First-principles data

## amorphous Ga-Zn oxide (Ga:Zn = 1:5), Zn atom (neighbours O at 1.95, 1.97, 1.99 and 2.02 Å; nearest metal Zn at 2.90 Å; 2.44 Å from the defect) at interstitial H (charge +1; as a hydroxyl; nearest metals Zn at 2.4 Å, Zn at 2.6 Å, Zn at 3.1 Å, Ga at 3.1 Å and Zn at 3.1 Å)
DFT-r2SCAN results
remark: not checked against measurements; a learned potential made the glass; without the cell's charged background, about 0.2 eV higher per unit of positive charge; with the core hole its sign may differ
ΔEB(Zn 1s, initial state) with respect to the pristine-film Zn average: 0.23 eV
Zn 1s BE shift (initial state only, same atom, defective minus pristine): 0.26 eV